Computed values

r²SCAN predicts that YMoSi [P4/nmm] has a D(E) averaged from about 0.2 eV below to about 0.2 eV above E_F of 0.560 states/eV per atom, a spin polarization near the Fermi level of -39.05 % and a maximum local spin moment of 0.181 μB.
r²SCAN+D3(BJ) gives V3MoS5Se3 [P3m1, #156] (remark: without LO-TO splitting) a highest phonon wavenumber at q = 0 (without LO–TO splitting) of 460 1/cm.
PBEsol gives CaMgPtGaO6 [R3] an elastic stiffness coefficient c33 of 201.0 GPa, an elastic stiffness coefficient c44 of 70.29 GPa, a largest normal-mode wavenumber at the simulation cell's Brillouin-zone center of 698.0 1/cm, an energy relative to the composition-weighted average of Mg2PtGaO6 and Ca2PtGaO6 in their R3 forms of 39.07 meV atom⁻¹, a Poisson's ratio (Hill) of 0.333 and an isotropic aggregate V_P of 6.285 km s⁻¹.
PBEsol predicts that GaSiO3 [P-31m] has a low-frequency dielectric constant of 8.
PET-OMAD-S (machine-learned potential) predicts that TaMoIr2 [Cmmm, #65] has a Hill-averaged shear modulus G_H of 146.0 GPa, a Young's modulus E in the Hill approximation of 377.4 GPa, a Poisson's ratio (Hill) of 0.293, an isotropic aggregate V_P of 5.226 km s⁻¹, a polycrystalline transverse sound velocity of 2.828 km s⁻¹ and a Debye temperature (elastic) of 380.6 K.
evGW0@PBEsol gives gallium sesquioxide [Pbcn, #60] (+2% [001] uniaxial strain) a computed lowest direct band-gap energy E_dir of 4.506 eV. Experiment gives unstrained Ga2O3 (β, C2/m) a smallest direct gap of 4.9 eV (ARPES).
PBEsol predicts that SrPbSe2 [R-3m, #166] has a min. optical phonon freq. at Γ (imag. as negative) of 56.58 1/cm, a mean κ_lat (T = 300 K) of 1.862 W/(m K), a lattice thermal conductivity perpendicular to the c axis at 300 K of 1.847 W/(m K), a lattice thermal conductivity κ_L along c at 300 K of 1.892 W/(m K) and an average κ_L at 300 K (isotopically pure) of 1.873 W/(m K).
HSE06 predicts that strontium diiodide [P-62m, #189] (cell parameters taken from BaI2) has a computed lowest direct band-gap energy E_dir of 3.944 eV.
LDA predicts that Cs2AuCl [Cmcm, #63] (remark: without LO-TO splitting) has a highest phonon wavenumber at q = 0 (without LO–TO splitting) of 154 1/cm.
PBEsol predicts that LuZr2N3 [P-3m1, #164] has an incompressibility of 241 GPa.
PBEsol predicts that Ga3PAs2 [Imm2, #44] (remark: without LO-TO splitting) has a highest phonon wavenumber at q = 0 (without LO–TO splitting) of 354 1/cm.
PBEsol+DMFT gives YPd2Al [P63/mmc, #194] a largest long-lived d-shell local moment in the paramagnetic state of 0.011 μB, a largest instantaneous d-shell magnetic moment of 0.719 μB and a mass enhancement m*/m of 1.006.
r²SCAN predicts that La2YAlN [P4/mmm, #123] has an enthalpy of formation of -0.9 eV per atom.
PBEsol gives La2AlInO6 [R-3, #148] (remark: without LO-TO splitting) a highest phonon wavenumber at q = 0 (without LO–TO splitting) of 686 1/cm.
BLYP gives CsAgCaTe2 [I-4m2, #119] a one-third of the trace of the high-frequency dielectric tensor of 5.431, a directionally averaged long-wavelength refractive index of 2.331 and a birefringence n_∥ − n_⊥ relative to the optic axis of -0.161.
SCAN gives Ru3Al2Sn [P-3m1, #164] a computed bandgap of 0.0 eV.
PBEsol predicts that InAl2P2Sb [Cm, #8] (+2.4% [100] uniaxial strain) has an atomic volume of 25 Å³/atom.
r²SCAN predicts that Fr2Na3Cl5 [C2/m, #12] has a one-third of the trace of the high-frequency dielectric tensor of 2.464 and a directionally averaged long-wavelength refractive index of 1.570.
r²SCAN predicts that Sr2EuCaMg2 [I4/mmm, #139] (remark: not the ground state) has an enthalpy of formation of 0.0 eV per atom.
DD-r²SCANH predicts that MgZn5Te6 [P3m1] has a computed lowest direct band-gap energy E_dir of 2.595 eV.
PBE0 predicts that In4AsSb3 [Pmm2] (+2% biaxial strain in the (001) plane, other dimensions held) has a computed lowest direct band-gap energy E_dir of 0.541 eV.
EAM (force field) predicts that ZrTaAg [P4/nmm, #129] has an atomic volume of 20 Å³/atom.
PBEsol predicts that ordered Zr0.5Ti0.5Ir3 [P4/mmm, #123] has an elastic stiffness coefficient c33 of 456.7 GPa, an elastic stiffness coefficient c44 of 233.8 GPa, a Poisson's ratio (Hill) of 0.268, an isotropic aggregate V_P of 5.415 km s⁻¹, a polycrystalline transverse sound velocity of 3.048 km s⁻¹ and a Debye temperature (elastic) of 412.5 K.
PBEsol gives BaAuSn [Imm2, #44] a D(E) averaged from about 0.2 eV below to about 0.2 eV above E_F of 0.389 states/eV per atom, a Hill-averaged shear modulus G_H of 26.33 GPa, a Young's modulus E in the Hill approximation of 67.18 GPa, a directionally averaged bare plasma frequency of 2.364 eV, a directionally averaged resistivity–mean free path product of 41.81 10⁻¹⁶ Ω m² and a Poisson's ratio (Hill) of 0.276.